Computed values

(100)-oriented Sc₄AsS₃ surface (I4/mmm), 10.4 Å thick by r²SCAN+D3(BJ)-ATM → γ_surf 0.83 J/m^2
(100)-oriented Cs₂NbCl₄I₂ surface (I4/mmm), 7.7 Å thick by DFT-r2SCAN → γ_surf 0.10 J/m^2
(100)-oriented CrB-type niobium monoboride surface, 4.9 Å thick by DFT-r2SCAN → γ_surf 3.95 J/m^2
strontium arsenide SrAs (P6̄m2), (112̄0) surface plane, 14.4 Å thick by DFT-PBEsol → γ_surf 0.82 J/m^2
(112̄0)-oriented intermetallic RhPtCu₂ surface (R3m), 6.6 Å thick by DFT-PBEsol → γ_surf 2.26 J/m^2
(010)-oriented Ti₃Ir₂NiInAl₂ surface (Amm2), 18.7 Å thick by SevenNet-l3i5 (machine-learned potential) → γ_surf 2.08 J/m^2
Sr3Cu2Ga7 (C2/m), (100) surface, 13.7 Å film by PET-OMAD-S (machine-learned potential) → γ_surf 0.78 J/m^2
(110)-oriented CdSbSe₂I surface (C2/m), 7.9 Å thick by rVV10+SOC (remark: doubtful: it includes the strain energy of another functional's geometry) → γ_surf 0.35 J/m^2
Cs₂SnCl₆ (cesium hexachlorostannate(IV)) (P3̄m1), (101̄0) surface plane, 12.5 Å thick by DFT (LDA) (remark: doubtful: it includes the strain energy of another functional's geometry) → γ_surf 0.17 J/m^2
molybdenum rhodium phosphide MoRhP (Pnma), (010) surface plane, 3.9 Å thick by DFT-PBEsol → γ_surf 2.47 J/m^2
Cs2AgCl (Cmcm), (001) surface, 14.6 Å film by HISS (remark: doubtful: it includes the strain energy of another functional's geometry) → γ_surf 0.16 J/m^2
(100)-oriented CaBiS₂Br surface (C2/m), 13.2 Å thick by DFT-r2SCAN → γ_surf 0.36 J/m^2
(001)-oriented intermetallic AuAg surface (Pmma), 10.0 Å thick by DFT (LDA) (remark: doubtful: it includes the strain energy of another functional's geometry) → γ_surf 1.21 J/m^2
calcium ruthenium rhodium carbide CaRuRhC₂ (I4̄m2), (100) surface plane, 11.1 Å thick by SOGGA (remark: doubtful: it includes the strain energy of another functional's geometry) → γ_surf 1.71 J/m^2
(101̄1)-oriented Zr₂N₂Se surface (P6₃/mmc), 9.2 Å thick by r²SCAN+rVV10 → γ_surf 1.97 J/m^2
strontium palladium arsenide Sr₂Pd₄As₃ (I4̄m2), (100) surface plane, 4.3 Å thick by DFT (LDA) (remark: doubtful: it includes the strain energy of another functional's geometry) → γ_surf 1.28 J/m^2
(112̄0)-oriented MgCd₄S₃Se₂ surface (R3m), 6.3 Å thick by DFT-r2SCAN → γ_surf 0.47 J/m^2
(101̄0)-oriented intermetallic Mg₆MnGa₂ surface (P6̄2m), 6.9 Å thick by SevenNet-0 (machine-learned potential) (remark: not the ground state) → γ_surf 0.59 J/m^2
(101̄1)-oriented ilmenite-type zinc tin trioxide surface (R3̄), 8.7 Å thick by DFT-PBEsol → γ_surf 1.71 J/m^2
(110)-oriented intermetallic W₅Cr surface (C2/m), 8.9 Å thick by MS-B86bl (remark: doubtful: it includes the strain energy of another functional's geometry) → γ_surf 3.97 J/m^2
(101̄0)-oriented intermetallic Y₃PtIn₅ surface (P6̄2m), 19.2 Å thick by DFT (LDA) (remark: doubtful: it includes the strain energy of another functional's geometry) → γ_surf 1.27 J/m^2
full-Heusler HfNi2Sn (Fm-3m), (110) surface, 6.6 Å film by DFT-HSE06 (remark: doubtful: it includes the strain energy of another functional's geometry) → γ_surf 1.74 J/m^2
(110)-oriented intermetallic ZrAg₅ surface (P4/mmm), 8.3 Å thick by DFT (LDA) (remark: doubtful: it includes the strain energy of another functional's geometry) → γ_surf 1.61 J/m^2
titanium nickel silicide TiNiSi (P6̄2m), (101̄0) surface plane, 10.5 Å thick by DFT-HSE06 (remark: doubtful: it includes the strain energy of another functional's geometry) → γ_surf 2.76 J/m^2
(100)-oriented Li₂HgSiSe₄ surface (I4̄2m), 8.6 Å thick by DFT-HSE06 → γ_surf 0.47 J/m^2
LaInO3 (P63/mmc), (10-10) surface, 13.2 Å film by DFT-PBEsol → γ_surf 0.75 J/m^2
tungsten molybdenum carbide W₃MoC₄ (P6̄m2), (112̄0) surface plane, 7.2 Å thick by rev-vdW-DF2 (remark: doubtful: it includes the strain energy of another functional's geometry) → γ_surf 4.13 J/m^2
(010)-oriented In₄AsSb₃ surface (C2/m), 10.4 Å thick by DFT-PBEsol → γ_surf 0.53 J/m^2
tantalum niobium vanadium nitride TaNb₂VN₄ (P6̄m2), (112̄0) surface plane, 4.3 Å thick by DFT-r2SCAN (remark: doubtful: it includes the strain energy of another functional's geometry) → γ_surf 3.21 J/m^2
InAl4P3Sb2 (R3m), (11-20) surface, 8.2 Å film by DFT-HSE06 → γ_surf 0.61 J/m^2
NbCu2 (I4/mmm), (100) surface, 4.1 Å film by DFT (LDA) (remark: doubtful: it includes the strain energy of another functional's geometry) → γ_surf 2.44 J/m^2
nickel tin arsenide Ni₅SnAs₂ (Immm), (001) surface plane, 11.1 Å thick by WC (remark: doubtful: it includes the strain energy of another functional's geometry) → γ_surf 1.43 J/m^2